Computed values

cubic Si in Fd$\bar{3}$m, W_i at the undissociated 60° dislocation core, Burgers vector 1/2⟨110⟩, line along ⟨110⟩, glide plane (111), core structure: glide set, with a 5/7 ring and its core atoms paired along the line, one defect per 15.4 Å of line
functional: r²SCAN
d$_{NN}$(W) at the dislocation core, q = 0: 2.40 Å
Löwdin atomic charge of W at the dislocation core (defect charge state 0): 0.18 e
lowest-energy site to core center distance (q = 0): 5.0 Å
excess Voronoi volume, in the undecorated dislocation core, of the lowest-energy site for defect charge 0: 2.0 %